Simulation summary

Zr2Ni(101) [I4/mcm]/Sr2ZnN2(110) [I4/mmm] junction by r²SCAN+rVV10 (remark: this method failed a lab check: work of separation) => work of separation 2.20 J/m²
TaS2(0001) [P63/mmc]/PbTiO3(100) [P4mm] junction by r²SCAN+rVV10 (remark: this method failed a lab check: work of separation) => work of separation 0.512 J/m²
Ag(100) [Fm-3m]/HoNiSb(100) [F-43m] junction by r²SCAN+rVV10 (remark: this method failed a lab check: work of separation) => work of separation 1.94 J/m²
YF3(010) [Pnma]/GeO2(110) [P42/mnm] junction by r²SCAN+rVV10 => work of separation 0.790 J/m², shortest distance across 1.83 Å, interface dipole -1.08 eV
Ag2SiS3(001) [P21/c]/BaHBr(001) [P4/nmm] junction by r²SCAN+rVV10 => work of separation 0.483 J/m², shortest distance across 2.81 Å, interface dipole 0.171 eV
Re(0001) on top of Y2SiO5(−111) (X2 oxyorthosilicate type) by r²SCAN+rVV10 (remark: this method failed a lab check: a work of adhesion's change between two substrates) => work of separation 1.30 J/m², work of adhesion (at most twice the metal's surface energy) 1.30 J/m², contact angle 127 degrees
Fm-3m Pd(111) on P63/mmc GaS(0001) by r²SCAN+rVV10 (remark: this method failed a lab check: work of separation) => work of separation 1.07 J/m²
P63/mmc InGaO3(0001) on F-43m BAs(111)A, fit 2 by r²SCAN+rVV10 => work of separation 2.61 J/m², shortest distance across 1.38 Å, interface dipole -0.861 eV